Computed values

Formula  Symmetry  Case  Functional  ω at 50% κ_ph accumulation [cm^-1]  ω at 90% κ_ph accumulation [cm^-1]
CrCuTeO₆  P4₂nm, No. 102  at T = 300 K  r2SCAN  96  197
CaGe₄O₉  C2, No. 5  at T = 600 K  r2SCAN  73  310
GaFeCaO₄  Cmcm, No. 63  at T = 300 K  r²SCAN+U  89  221
MoNbMg₂O₆  R3, No. 146  at T = 300 K  r²SCAN+U  79  163
Ta₂MgO₆  Pbcn, No. 60  at T = 300 K  r2SCAN  58  178
SnMgAsP  I2₁2₁2₁, No. 24  at T = 600 K  r²SCAN+rVV10  39  94
SnAuYS₃  Pnma, No. 62  at T = 300 K  r2SCAN  30  111
double perovskite TaScCa₂O₆  -  at T = 600 K  r2SCAN  72  269
CoBa₃Sb₂O₉  P-3m1, No. 164  at T = 600 K  r²SCAN+U  59  249
A15 Mo3Al  Pm-3n  at 300 K  r2SCAN  108  174
PtCo₅S₈  F-43m, No. 216  at T = 600 K  r2SCAN  50  190
Al₂SrTeO₆  C2/c, No. 15  at T = 600 K  r2SCAN  59  269
ScGdO₃  R-3, No. 148  at T = 300 K  r2SCAN  53  181
ordered AgGaSe₀.₅S₁.₅  C2, No. 5  at T = 300 K  r2SCAN  34  112
Hf₂O₉P₂  Cmce, No. 64  at T = 600 K  r2SCAN  62  244
SnFeMnTa  F-43m, No. 216  at T = 600 K  r2SCAN  72  128